Calculated properties

| Formula | Functional | Remark | Result |
|---|---|---|---|
| GaN(000-1)–ScNiSi interface | r2SCAN with HSE06 band edges | this method failed its lab check | electron barrier height 0.74 eV; hole barrier height 2.41 eV |
| NaCl(001) (rock salt type) covered by Nb(110) | r2SCAN+rVV10 with HSE06 band edges | - | electron barrier height 1.97 eV |
| TiSi on Si(110), with segregated Ge | r2SCAN with HSE06 band edges | this method failed its lab check | electron barrier height 0.44 eV; hole barrier height 0.68 eV |
| monolayer InSe on Au(111) | r2SCAN+rVV10 with HSE06 band edges | this method failed a lab check: a barrier's change between two contacts, against spectra | electron barrier height 0.448 eV; hole barrier height 1.964 eV |